Simulation summary

## triclinic SnAg<sub>2</sub>TlCl<sub>8</sub> (P-1)
r²SCAN+rVV10 results
calculated bandgap: 0.00 eV

## Rb2AgSrCl5 (Cmc21)
r²SCAN+rVV10 results
calculated bandgap: 3.56 eV

## tetragonal GaCoIr<sub>2</sub> (P4/mmm)
HSE results
calculated bandgap: 0.00 eV

## orthorhombic MnNa<sub>2</sub>F<sub>4</sub> (Pbam)
HSE results
calculated bandgap: 4.81 eV

## Mn2FeGe3 (Cmmm)
HSE results
calculated bandgap: 0.00 eV

## FeCo5 (C2/m)
r²SCAN results
calculated bandgap: 0.00 eV

## C11H17NO3 (P1)
HSE results
calculated bandgap: 5.77 eV

## C3H11AlOSi (C2/c)
HSE results
calculated bandgap: 6.61 eV

## trigonal Pd<sub>2</sub>MgCeAs<sub>2</sub> (P-3m1)
HSE results
calculated bandgap: 0.00 eV

## orthorhombic Ga<sub>4</sub>PdSr (Cmcm)
r²SCAN results
calculated bandgap: 0.00 eV

## Br5Cs3Zn (I4/mcm, no. 140)
r²SCAN+rVV10 results
calculated bandgap: 4.38 eV

## rhombohedral Dy<sub>3</sub>CeNa<sub>4</sub>S<sub>8</sub> (R-3m)
HSE results
remark: 4f levels left out
calculated bandgap: 2.77 eV

## monoclinic NpSr<sub>5</sub>N<sub>5</sub> (C2)
HSE results
calculated bandgap: 1.52 eV

## orthorhombic SnPtCu<sub>2</sub> (Pmmn)
HSE results
calculated bandgap: 0.00 eV

## BaMgAs2 (I4/mmm)
HSE results
calculated bandgap: 0.00 eV

## tetragonal Al<sub>6</sub>WZr (P4/mmm)
r²SCAN results
calculated bandgap: 0.00 eV

## Co2PdSe4 (Fd-3m)
HSE results
calculated bandgap: 0.00 eV

## AuCe2S4 (C2/m, no. 12)
HSE results
calculated bandgap: 1.08 eV

## Mg3SnBr8 (R-3m)
HSE results
calculated bandgap: 3.51 eV

## orthorhombic Sn<sub>3</sub>As (Pmm2)
r²SCAN+rVV10 results
calculated bandgap: 0.00 eV

## triclinic C<sub>4</sub>H<sub>17</sub>N<sub>8</sub>O<sub>4</sub>PS<sub>2</sub> (P-1)
r²SCAN+rVV10 results
calculated bandgap: 3.31 eV

## Rb2NaAgF6 (Fm-3m)
HSE results
calculated bandgap: 2.84 eV

## tetragonal Au<sub>6</sub>PdCr (P4/mmm)
HSE results
calculated bandgap: 0.00 eV

## cubic Ir<sub>7</sub>Zr<sub>4</sub>Ge<sub>6</sub> (Im-3m)
r²SCAN results
calculated bandgap: 0.00 eV